According to PBE+D3(BJ), Hg2Bi (Fd-3m) has a density of electronic states g(E) within roughly 0.2 eV on either side of the Fermi level of 0.515 states/eV per atom.
According to LDA+SOC, AuCuSn2 (Pnnm, no. 58) has a density of electronic states g(E) within roughly 0.2 eV on either side of the Fermi level of 0.340 states/eV per atom.
According to PBE, ordered In0.8Ga0.2Bi (I-4m2, no. 119) (remark: doubtful) has a density of electronic states g(E) within roughly 0.2 eV on either side of the Fermi level of 0.136 states/eV per atom.
At the LDA level, PtSn4 (Ccce, no. 68) shows a density of electronic states g(E) within roughly 0.2 eV on either side of the Fermi level of 0.310 states/eV per atom.
At the revTPSS level, Mn4HgPb (P-6m2) shows a density of electronic states g(E) within roughly 0.2 eV on either side of the Fermi level of 0.809 states/eV per atom, a degree of spin polarisation around EF of 13.12 % and a largest single-site spin moment (m_max) of 3.595 μ_B.
At the PBEsol level, cubic double perovskite strontium iron molybdenum oxide shows a density of electronic states g(E) within roughly 0.2 eV on either side of the Fermi level of 0.162 states/eV per atom, a degree of spin polarisation around EF of -98.11 % and a largest single-site spin moment (m_max) of 3.525 μ_B.
According to PBE, CoCu2In (P4/mmm, no. 123) (remark: doubtful) has a density of electronic states g(E) within roughly 0.2 eV on either side of the Fermi level of 0.483 states/eV per atom.
According to PBE, ordered HfGe0.5Sn0.5 (P3m1, no. 156) (in the Pb2GeSn lattice) has a density of electronic states g(E) within roughly 0.2 eV on either side of the Fermi level of 1.584 states/eV per atom and a Fermi-surface average of vF of 2.309 10⁵ m/s.